First-principles data

| Crystal | Space group | Method | Remark | Result | lab value |
|---|---|---|---|---|---|
| trigonal In4GaScN6 | P3 | SevenNet-l3i5+D3(BJ) (machine-learned potential) | - | G_VRH 49.99 GPa; modulus of elasticity (Hill average) 133.6 GPa; c11 208.2 GPa; c12 114.4 GPa; c13 91.33 GPa; c33 217.0 GPa | - |
| tetragonal Rb2Cd2PBi | P4mm | PET-MAD-S 1.6 (machine-learned potential) | - | G_VRH 14.36 GPa; modulus of elasticity (Hill average) 35.64 GPa; c11 51.03 GPa; c12 8.37 GPa; c13 13.73 GPa; c33 34.28 GPa | - |
| monoclinic ScAlTa2O8 | P2 | MACE-MPA-0 (machine-learned potential) | - | G_VRH 80.79 GPa; modulus of elasticity (Hill average) 212.1 GPa; polycrystalline Poisson's ratio ν (Hill average) 0.313; polycrystalline longitudinal elastic wave velocity vl 6.532 km/s; polycrystalline transverse sound velocity 3.409 km/s; Debye temperature derived from elastic moduli 507.8 K | - |
| hexagonal VCrP | P-62m | MACE-MPA-0 (machine-learned potential) | - | G_VRH 99.94 GPa; modulus of elasticity (Hill average) 257.8 GPa; c11 375.2 GPa; c12 154.7 GPa; c13 157.2 GPa; c33 219.4 GPa | - |
| orthorhombic Ta2RuCo3Ni2 | Cmmm | MACE-MPA-0 (machine-learned potential) | - | G_VRH 120.6 GPa; modulus of elasticity (Hill average) 310.6 GPa; polycrystalline Poisson's ratio ν (Hill average) 0.288; polycrystalline longitudinal elastic wave velocity vl 5.738 km/s; polycrystalline transverse sound velocity 3.130 km/s; Debye temperature derived from elastic moduli 444.6 K | - |
| Hg4Zn2Se5Te | P3m1 | PET-MAD-S 1.6 (machine-learned potential) | - | G_VRH 16.44 GPa; modulus of elasticity (Hill average) 44.27 GPa; c11 66.06 GPa; c12 37.07 GPa; c13 34.32 GPa; c33 93.78 GPa | - |
| W3Hf2Ta3C8 | P2/m | MACE-MPA-0 (machine-learned potential) | - | G_VRH 188.9 GPa; modulus of elasticity (Hill average) 482.7 GPa; polycrystalline Poisson's ratio ν (Hill average) 0.278; polycrystalline longitudinal elastic wave velocity vl 6.521 km/s; polycrystalline transverse sound velocity 3.616 km/s; Debye temperature derived from elastic moduli 537.3 K | - |
| rhombohedral W2Zr3C5 | R-3m | PET-OMat-S (machine-learned potential) | - | G_VRH 163.1 GPa; modulus of elasticity (Hill average) 405.3 GPa; c11 464.2 GPa; c12 164.0 GPa; c13 164.8 GPa; c33 448.3 GPa | - |
| orthorhombic FeAlSe3 | Cmc21 | SevenNet-l3i5 (machine-learned potential) | doubtful: it relaxed to a cell whose proportions differ from the given one's by over 8% | G_VRH 29.33 GPa; modulus of elasticity (Hill average) 69.56 GPa; polycrystalline Poisson's ratio ν (Hill average) 0.186; polycrystalline longitudinal elastic wave velocity vl 3.754 km/s; polycrystalline transverse sound velocity 2.332 km/s; Debye temperature derived from elastic moduli 283.4 K | - |
| tetragonal Pt2Al | I4/mmm | PET-MAD-S 1.6 (machine-learned potential) | - | G_VRH 73.37 GPa; modulus of elasticity (Hill average) 193.9 GPa; polycrystalline Poisson's ratio ν (Hill average) 0.321; polycrystalline longitudinal elastic wave velocity vl 4.202 km/s; polycrystalline transverse sound velocity 2.157 km/s; Debye temperature derived from elastic moduli 294.0 K | - |
| orthorhombic CoPt | Amm2 | EAM (force field) | - | G_VRH 51.68 GPa; modulus of elasticity (Hill average) 144.0 GPa; polycrystalline Poisson's ratio ν (Hill average) 0.393; polycrystalline longitudinal elastic wave velocity vl 4.210 km/s; polycrystalline transverse sound velocity 1.765 km/s; Debye temperature derived from elastic moduli 254.6 K | CoPt (phase not stated): Young's modulus 196.13 GPa (tempered after quenching, partly ordered) |
| trigonal Ni2Cu7 | P-31m | EAM (force field) | - | G_VRH 58.92 GPa; modulus of elasticity (Hill average) 154.1 GPa; c11 233.7 GPa; c12 93.64 GPa; c13 74.17 GPa; c33 250.6 GPa | - |
| orthorhombic Co2Pd3Pt3 | Fmmm | EAM (force field) | not the ground state | G_VRH 74.15 GPa; modulus of elasticity (Hill average) 203.1 GPa; Γ-point frequency of the computational cell's topmost phonon branch 244.0 cm^-1; polycrystalline Poisson's ratio ν (Hill average) 0.369; polycrystalline longitudinal elastic wave velocity vl 4.834 km/s; polycrystalline transverse sound velocity 2.200 km/s | - |
| orthorhombic Os4O5 | Cmcm | PET-OMat-S (machine-learned potential) | - | G_VRH 54.08 GPa; modulus of elasticity (Hill average) 146.2 GPa; polycrystalline Poisson's ratio ν (Hill average) 0.352; polycrystalline longitudinal elastic wave velocity vl 4.399 km/s; polycrystalline transverse sound velocity 2.104 km/s; Debye temperature derived from elastic moduli 301.9 K | - |
| orthorhombic Pb3SnS4 | Cmmm | PBEsol | - | G_VRH 32.45 GPa; modulus of elasticity (Hill average) 82.51 GPa; polycrystalline Poisson's ratio ν (Hill average) 0.271; polycrystalline longitudinal elastic wave velocity vl 3.801 km/s; polycrystalline transverse sound velocity 2.129 km/s; Debye temperature derived from elastic moduli 240.7 K | - |
| trigonal Ni2Sn3 | P-3m1 | MACE-MPA-0 (machine-learned potential) | - | G_VRH 9.69 GPa; modulus of elasticity (Hill average) 27.97 GPa; c11 118.0 GPa; c12 76.77 GPa; c13 73.89 GPa; c33 77.86 GPa | - |